We ran r2SCAN on HSE06 geometries on Ag on Zr's site in monoclinic ZrO2 in P21/c (charge -2, spin 1/2, about C1 symmetry, nucleus: O with 3 Zr at 2.15 to 2.23 Å and 1 Ag at 2.21 Å, 2.21 Å from the atom with the most spin) (remark: in a test radical the isotropic part was over 25% off the all-electron value) and found that its ¹⁷O isotropic hyperfine coupling constant is -54.6 MHz and its electron–nuclear dipolar coupling constant T for ¹⁷O (A∥ = A_iso + 2T) is -21.0 MHz. When the zirconium–hydrogen complex (Zr_Al–H_i) in α-Al2O3 (charge -1, spin 1/2, about C1 symmetry, nucleus: O with 4 Al at 1.85 to 1.99 Å, 3.21 Å from the atom with the most spin) is calculated with r2SCAN on HSE06 geometries (remark: in a test radical the isotropic part was over 25% off the all-electron value), the ¹⁷O isotropic hyperfine coupling constant is -8.17 MHz and the electron–nuclear dipolar coupling constant T for ¹⁷O (A∥ = A_iso + 2T) is -1.07 MHz. When iridium substituting for titanium (IrTi) in rutile O2Ti (charge 0, spin 1/2, about C2h symmetry, nucleus: O with 2 Ti at 1.95 to 1.97 Å and 1 Ir at 1.98 Å, 1.98 Å from the atom with the most spin, mean of 2 alike) is calculated with hybrid DFT (HSE06), the ¹⁷O isotropic hyperfine coupling constant is -4.92 MHz, the electron–nuclear dipolar coupling constant T for ¹⁷O (A∥ = A_iso + 2T) is -10.8 MHz, the ¹⁷O CQ is -4.75 MHz, the quadrupole asymmetry parameter is 0.32, the net spin within the atom's Voronoi cell is 0.062 electrons and the s-orbital spin population in the atom's PAW sphere is 0.001 electrons. When the indium–sulfur complex (InGa–SO) in monoclinic Ga2O3 (charge +1, spin 1/2, on the O site with 3 Ga at a mean 1.91 Å and the Ga site with 6 O at a mean 2.00 Å, about C1 symmetry, nucleus: O with 3 Ga at 1.88 to 2.06 Å and 1 In at 2.18 Å, 3.05 Å from the atom with the most spin) is calculated with hybrid DFT (HSE06) (remark: this charge is never the stable one), the ¹⁷O isotropic hyperfine coupling constant is -11.5 MHz, the electron–nuclear dipolar coupling constant T for ¹⁷O (A∥ = A_iso + 2T) is -4.34 MHz, the ¹⁷O CQ is -2.15 MHz, the quadrupole asymmetry parameter is 0.30, the net spin within the atom's Voronoi cell is 0.025 electrons and the s-orbital spin population in the atom's PAW sphere is 0.001 electrons. We ran r2SCAN on HSE06 geometries on the hafnium–tin complex (HfSi–SnSi) in alpha-quartz O2Si (charge +1, spin 1/2, about C1 symmetry, nucleus: O with 1 Sn at 2.01 Å and 1 Hf at 2.28 Å, with the most spin) (remark: in a test radical the isotropic part was over 25% off the all-electron value) and found that its ¹⁷O isotropic hyperfine coupling constant is -96.0 MHz and its electron–nuclear dipolar coupling constant T for ¹⁷O (A∥ = A_iso + 2T) is -128 MHz. We ran PBEsol on HSE06 geometries on the strontium–strontium complex (SrHf–SrHf) in ferroelectric orthorhombic HfO2 (charge 0, spin 1, about C1 symmetry, nucleus: O with 3 Hf at 2.12 to 2.22 Å and 1 O at 2.23 Å, 5.15 Å from the atom with the most spin) (remark: the electron may be partly the host's own) and found that its ¹⁷O isotropic hyperfine coupling constant is -18.1 MHz, its electron–nuclear dipolar coupling constant T for ¹⁷O (A∥ = A_iso + 2T) is -31.9 MHz, its ¹⁷O CQ is -4.96 MHz and its net spin within the atom's Voronoi cell is 0.408 electrons. When osmium substituting for zinc (OsZn) in B4 OZn (charge +1, spin 3/2, about Cs symmetry, nucleus: O with 3 Zn at 1.95 to 1.97 Å and 1 Os at 2.25 Å, 2.25 Å from the atom with the most spin) is calculated with PBEsol on HSE06 geometries (remark: the ground state is unsure), the ¹⁷O isotropic hyperfine coupling constant is -41.6 MHz, the electron–nuclear dipolar coupling constant T for ¹⁷O (A∥ = A_iso + 2T) is -4.45 MHz, the ¹⁷O CQ is 1.85 MHz and the net spin within the atom's Voronoi cell is 0.172 electrons. We ran DD-PBE0 on HSE06 geometries on the magnesium–tungsten complex (MgHf–WHf) in HfO4Zr in #7 (polar orthorhombic phase, Hf and Zr in alternate (001) planes, charge -1, spin 1/2, about C1 symmetry, nucleus: O with 2 Zr at 2.13 to 2.22 Å, 1 W at 2.15 Å and 1 Mg at 2.16 Å, 2.15 Å from the atom with the most spin) and found that its ¹⁷O isotropic hyperfine coupling constant is -0.80 MHz, its electron–nuclear dipolar coupling constant T for ¹⁷O (A∥ = A_iso + 2T) is -4.38 MHz and its net spin within the atom's Voronoi cell is 0.032 electrons. We ran r2SCAN on HSE06 geometries on the gallium–gallium complex (GaIn–GaIn) in bixbyite In2O3 in #206 (charge +1, spin 1/2, on the In site with 6 O at a mean 2.18 Å and the In site with 6 O at a mean 2.19 Å, about C1 symmetry, nucleus: O with 4 In at 2.13 to 2.27 Å, 2.65 Å from the atom with the most spin) (remark: in a test radical the isotropic part was over 25% off the all-electron value) and found that its ¹⁷O isotropic hyperfine coupling constant is -16.6 MHz and its electron–nuclear dipolar coupling constant T for ¹⁷O (A∥ = A_iso + 2T) is -19.0 MHz. We ran DD-PBE0 on HSE06 geometries on the silicon–strontium complex (SiLa–SrLa) in A-La2O3 (charge +1, spin 1/2, about C1 symmetry, nucleus: O with 4 La at 2.37 to 2.45 Å, 2.88 Å from the atom with the most spin) (remark: a lower, rearranged state exists) and found that its ¹⁷O isotropic hyperfine coupling constant is -4.38 MHz, its electron–nuclear dipolar coupling constant T for ¹⁷O (A∥ = A_iso + 2T) is -6.21 MHz, its ¹⁷O CQ is -0.85 MHz and its net spin within the atom's Voronoi cell is 0.034 electrons. When the boron–nitrogen complex (BMg–NO) in cubic MgO in #225 (charge -1, spin 1/2, about Cs symmetry, nucleus: O with 5 Mg at 1.97 to 2.08 Å, 2.4 Å from the atom with the most spin, mean of 2 alike) is calculated with PBEsol on HSE06 geometries (remark: this charge is never the stable one), the ¹⁷O isotropic hyperfine coupling constant is -59.1 MHz, the electron–nuclear dipolar coupling constant T for ¹⁷O (A∥ = A_iso + 2T) is -5.25 MHz, the ¹⁷O CQ is 0.56 MHz and the net spin within the atom's Voronoi cell is 0.043 electrons. We ran DD-PBE0 on HSE06 geometries on osmium substituting for titanium (OsTi) in tetragonal O3SrTi in #140 (charge +2, spin 1, about C1 symmetry, nucleus: O with 1 Os at 1.87 Å, 1 Ti at 2.15 Å and 2 Sr at 2.72 to 2.73 Å, 1.87 Å from the atom with the most spin, mean of 2 alike) (remark: some of the distortion may be the host's own) and found that its ¹⁷O isotropic hyperfine coupling constant is -2.47 MHz, its electron–nuclear dipolar coupling constant T for ¹⁷O (A∥ = A_iso + 2T) is -9.43 MHz, its ¹⁷O CQ is 2.95 MHz and its net spin within the atom's Voronoi cell is 0.101 electrons. We ran PBEsol on HSE06 geometries on the arsenic–nitrogen complex (AsGe–NO) in rutile GeO2 in #136 (charge +1, spin 1/2, about Cs symmetry, nucleus: O with 3 Ge at 1.87 to 1.91 Å, 2.69 Å from the atom with the most spin, mean of 2 alike) and found that its ¹⁷O isotropic hyperfine coupling constant is -3.58 MHz, its electron–nuclear dipolar coupling constant T for ¹⁷O (A∥ = A_iso + 2T) is -4.84 MHz, its ¹⁷O CQ is 7.49 MHz and its net spin within the atom's Voronoi cell is 0.027 electrons. When scandium substituting for hafnium (ScHf) in zircon-type HfO4Si (charge 0, spin 1/2, about C1 symmetry, nucleus: O with 1 Si at 1.65 Å and 2 Hf at 2.18 to 2.27 Å, 2.45 Å from the atom with the most spin) is calculated with r2SCAN on HSE06 geometries (remark: a lower, rearranged state exists; in a test radical the isotropic part was over 25% off the all-electron value), the ¹⁷O isotropic hyperfine coupling constant is -37.1 MHz and the electron–nuclear dipolar coupling constant T for ¹⁷O (A∥ = A_iso + 2T) is -34.1 MHz. When the calcium–zirconium complex (CaY–ZrY) in C-type O3Y2 (charge +1, spin 1/2, on the Y site with 6 O at a mean 2.28 Å and the Y site with 6 O at a mean 2.28 Å, about C1 symmetry, nucleus: O with 4 Y at 2.25 to 2.34 Å, 2.85 Å from the atom with the most spin) is calculated with r2SCAN on HSE06 geometries (remark: in a test radical the isotropic part was over 25% off the all-electron value), the ¹⁷O isotropic hyperfine coupling constant is -10.8 MHz and the electron–nuclear dipolar coupling constant T for ¹⁷O (A∥ = A_iso + 2T) is -13.4 MHz. We ran DD-PBE0 on HSE06 geometries on rhodium substituting for tin (RhSn) in rutile O2Sn in #136 (charge +1, spin 1, about D2h symmetry, nucleus: O with 1 Rh at 1.95 Å and 2 Sn at 2.14 Å, 1.95 Å from the atom with the most spin, mean of 2 alike) and found that its ¹⁷O isotropic hyperfine coupling constant is -4.89 MHz, its electron–nuclear dipolar coupling constant T for ¹⁷O (A∥ = A_iso + 2T) is -9.06 MHz and its net spin within the atom's Voronoi cell is 0.142 electrons. When Si on C's site next to interstitial O in 4H-SiC in P63mc (4H polytype, charge +1, spin 1/2, on the quasi-cubic site of C, about C1 symmetry, nucleus: O with 3 Si at 1.63 to 1.96 Å, part of the defect, 1.63 Å from the atom with the most spin) is calculated with hybrid DFT (HSE06) (remark: this charge is never the stable one), the ¹⁷O isotropic hyperfine coupling constant is -74.5 MHz, the electron–nuclear dipolar coupling constant T for ¹⁷O (A∥ = A_iso + 2T) is -12.1 MHz, the ¹⁷O CQ is 5.46 MHz, the quadrupole asymmetry parameter is 0.67, the net spin within the atom's Voronoi cell is 0.082 electrons and the s-orbital spin population in the atom's PAW sphere is 0.008 electrons. We ran r2SCAN on HSE06 geometries on N on O's site next to P on Si's site in ZrSiO4 in I41/amd (charge -1, spin 1/2, about C1 symmetry, nucleus: O with 1 Si at 1.61 Å and 2 Zr at 2.19 to 2.20 Å, 2.2 Å from the atom with the most spin) (remark: this charge is never the stable one; in a test radical the isotropic part was over 25% off the all-electron value) and found that its ¹⁷O isotropic hyperfine coupling constant is 2.43 MHz and its electron–nuclear dipolar coupling constant T for ¹⁷O (A∥ = A_iso + 2T) is -0.92 MHz.